{"formula": "CsRbAl2S4", "sg": "C2", "case": "uniaxial strain ∥ [010]: -3%, transverse dimensions constant", "xc": "r2SCAN meta-GGA", "strain energy [meV/atom]": 2.321, "uniaxial stress (tension positive) [GPa]": -0.857}
{"formula": "cubic Zr2C", "sg": "Fd-3m", "xc": "r2SCAN meta-GGA", "mass density [g/cm^3]": 6.166, "mean nearest-neighbour distance [angstrom]": 2.295, "a-axis length [angstrom]": 9.428, "average Zr-site bond length (3 nearest neighbors) [angstrom]": 2.295}